Simulation summary

| Formula | Case | Functional | Remark | Result |
|---|---|---|---|---|
| bare Cu(111) | ordered monolayer of the sulfonic acid C10H5F17O3S (R-SO3H → RSO3* + ½ H2, R = 1H,1H,2H,2H-perfluorodecyl), 3.64 molecules per nm², 2 per cell | r²SCAN+rVV10 on rev-vdW-DF2 geometries | this kind of calculation missed its lab check; such changes were mostly too negative | work function shift relative to the uncoated surface 0.83 eV |
| HfO2(-111) (monoclinic, clean surface) | ordered monolayer of the thiol C10H5F17S (R-SH → RS* + H*, R = 1H,1H,2H,2H-perfluorodecyl, H* on a surface anion), 2.29 molecules/nm², 1 per cell | BEEF-vdW on rev-vdW-DF2 geometries | this kind of calculation missed its lab check; such changes were mostly too negative | WF shift vs. uncoated substrate (flat-band vacuum-level step) -0.32 eV |